Calculated properties

NH2 adsorbed on Mo(110) precovered with 2.3 acac per nm², 1.75 nm² cell, acac: acetylacetonate / r²SCAN+rVV10//rev-vdW-DF2 (remark: the same calculation in rev-vdW-DF2 missed its lab check on clean surfaces; the layer rearranges into a lower form than its reference) / energy of formation from NH₃(g) and H₂(g): -1.15 eV
AlHCl(ads) on NiAl(100) with Al termination / RPBE//rev-vdW-DF2 (remark: the same calculation in rev-vdW-DF2 missed its lab check) / formation energy referenced to solid aluminum and HCl gas: -2.19 eV
C2H5 adsorbed on Ir(111) precovered with 1.9 hfac per nm², 1.61 nm² cell, hfac: hexafluoroacetylacetonate / RPBE//rev-vdW-DF2 (remark: the same calculation in rev-vdW-DF2 missed its lab check on clean surfaces) / energy of formation from CH₄(g) and H₂(g): 1.92 eV
interstitial oxygen close to the interface of SiO₂ with the (11̄00) face of 4H-SiC, 0.0 Å into the 4H-SiC from interface 2, bonded to 1 C + 1 Si at charge +1, bonded to 2 Si at charge -2, Fermi level at the VBM of 4H-SiC, against O2 molecules / hybrid DFT (HSE06) (remark: one site in one model; its rebonding leaves an atom further out short of a bond; its depth differs with its charge; not checked against measurements) / ΔHf (q = -1): 2.51 eV
NH2NH adsorbed on Ru(10-15) precovered with 1.8 PhEt per nm², 1.69 nm² cell, PhEt: ethylbenzene / RPBE//rev-vdW-DF2 (remark: the same calculation in rev-vdW-DF2 missed its lab check on clean surfaces) / energy of formation from NH₃(g) and H₂(g): 1.33 eV
C(O)CHCHCHCHCH ring adsorbed on Rh(100) / RPBE//rev-vdW-DF2 (remark: the same calculation in rev-vdW-DF2 missed its lab check) / formation energy relative to H₂O(g), CH₄(g) and H₂(g): 7.17 eV